Calculated properties

r2SCAN+rVV10 predicts that tetragonal Ca2H5Pd2 in No. 123 has a formation energy of -0.6 eV per atom.
r2SCAN meta-GGA gives monoclinic Ca2Na3O6Sb in No. 12 a net magnetic moment of 0.0 μB per atom.
HSE06 hybrid DFT predicts that GeSi9 in I-4m2 has a computed band gap of 1.1 eV.
PBEsol+DMFT at 600 K with a fixed double counting gives cubic CuGeTi6 in No. 200 (double counting: fixed, kelvin: 600) a magnetic ions' share of the states at the poorer edge of the gap by DMFT, taken as 0 if there is no gap or a wide band sets it of 0.0 %.
r2SCAN meta-GGA gives tetragonal F5RbTi in No. 83 an electronic permittivity of 2.15, a lowest optical vibration at Γ of 38 cm⁻¹, a highest vibration at Γ, with the longitudinal shift of 735 cm⁻¹, a lowest polar vibration of 82 cm⁻¹ and a static birefringence of 1.57.
r2SCAN meta-GGA gives rhombohedral Cd2Cs2O12W3 in No. 146 a computed band gap of 3.3 eV.
DFT (PBEsol) predicts that tetragonal LaSrTe2 in No. 129 has a resistivity at 300 K of 52 μΩ cm.
DD-RSH-CAM with spin-orbit coupling predicts that Pb2IF3 in P4/nmm has a computed excess of the least direct gap over the band gap by DD-RSH-CAM of 0.00 eV.